* tetragonal Cr₅MnB₄ in P4/m: GGA-PBE mean atomic volume 9 Å³ per atom
* orthorhombic Sr₃Ru₈Ge₈ in C222, spin-unpolarized: r²SCAN theoretical VBM–CBM gap 0.0 eV
* orthorhombic ordered UIrSn₀.₅Ge₁.₅ in Immm: GGA-PBE E_f -0.4 eV per atom
* FeScO3 in R-3: r2SCAN+U net spin moment 0.0 Bohr magnetons per atom
* orthorhombic Y₃NiSi₃ in Imm2: r²SCAN ρ 4.77 g/cm³, E_coh 5.28 eV per atom, DOS(EF) 0.63 per eV per atom
* tetragonal Ba₂CdSi₂O₇ in P4̄2₁m: r²SCAN mean atomic volume 16 Å³ per atom
* tetragonal KTlO₂ in I4̄2d: r²SCAN mean atomic volume 19 Å³ per atom
* monoclinic FeIrAs₄ in P2/m: r²SCAN ρ 9.24 g/cm³, signed distance to the hull of all other phases (positive above) 68 meV/atom, E_coh 4.18 eV per atom, DOS(EF) 0.15 per eV per atom
* orthorhombic YCoGa₂ in Cmcm: GGA-PBE net spin moment 0.0 Bohr magnetons per atom
* rhombohedral Hf₂Ta₂N₃ in R3̄m, spin-unpolarized: r²SCAN bulk modulus 286 GPa
* tetragonal Cs₂LiYBi₂ in P4̄m2: r2SCAN with spin-orbit coupling spin splitting at the top of the valence band with the r2SCAN meta-GGA 355 meV, r2SCAN spin splitting at the conduction band minimum 2 meV, αR (CBM, r2SCAN) 0.16 eV Å, r²SCAN single-axis weight of the spin polarisation at the bottom of the conduction band 50 %, overall uniaxial spin fraction at the conduction band minimum in r²SCAN 50 %
* K2Sr(SeO4)2 in R-3m: r²SCAN bulk modulus 45 GPa
* V5Ni4P4 in I4/m: GGA-PBE mean atomic volume 12 Å³ per atom
* trigonal MoSeS in P3m1: r2SCAN+D4 signed distance to the hull of all other phases (positive above) 11 meV/atom
* cubic MgCu₃H in Pm3̄m: r²SCAN ρ 6.57 g/cm³, signed distance to the hull of all other phases (positive above) 201 meV/atom, E_coh 3.06 eV per atom, DOS(EF) 0.22 per eV per atom
* tetragonal BaBi₂Te₄ in I4̄2d: r2SCAN+rVV10 ρ 7.05 g/cm³, signed distance to the hull of all other phases (positive above) 105 meV/atom, E_coh 3.17 eV per atom